Within r²SCAN, a Zn atom (bonded to 4 O; to 5 O without the defect; 2.27 Å from the defect) at an O vacancy (charge 0; the missing O was bonded to 1 In and 2 Zn; nearest metals Zn at 1.9 Å, In at 1.9 Å, Zn at 2.3 Å, Ga at 2.8 Å and Ga at 3.0 Å) in amorphous InGaZnO4 (remark: such values missed their lab check; a learned potential made the glass) is found to have a quadrupole coupling C_Q of ⁶⁷Zn of -15.0 MHz and a field-gradient asymmetry η of 0.68.